CaBa$_2$TeO$_6$ (Fm-3m, #225)
functional: DFT-HSE06
calculated minimum vertical band gap: 5.355 eV

(11-20) RhCsSe$_2$ surface (R3m, #160), 5.8 Å slab
functional: SCAN
calculated minimum vertical band gap: 0.158 eV

(11-20) AlIn$_4$As$_3$Sb$_2$ surface (R3m, #160), 8.7 Å slab
functional: DFT-PBEsol
calculated minimum vertical band gap: 0.932 eV

(110) PbClBr surface (Pnma, #62), 7.8 Å slab
functional: SOGGA
calculated minimum vertical band gap: 3.290 eV

(100) HgSe surface (Pmmn, #59), 6.5 Å slab
functional: DFT-r2SCAN
calculated minimum vertical band gap: 0.965 eV
experiment: bulk HgSe (F-43m): band gap = 0.0 eV (zero-gap material)

CsAgCl2 (P4/nmm), (100) surface, 7.4 Å film
functional: DFT-HSE06
calculated minimum vertical band gap: 4.152 eV

(100) SnAg$_2$BeS$_4$ surface (I-4, #82), 14.1 Å slab
functional: DFT (LDA)
calculated minimum vertical band gap: 1.331 eV

In$_5$PAsSb$_3$ (Imm2, #44)
functional: DFT-HSE06
calculated minimum vertical band gap: 0.233 eV